First-principles data

[DFT-PBEsol] CaMgPH (R-3m): volume = 18 Å³ per atom
[CHGNet 0.3.0 (machine-learned potential)] CuAgCoBr4 (I-4), +1.5% uniaxial strain parallel to [110]: volume = 29 Å³ per atom
[rev-vdW-DF2] NaSnP (P63mc): volume = 26 Å³ per atom
[r2SCAN+SOC] Ta3In3Al2 (P-62m): volume = 19 Å³ per atom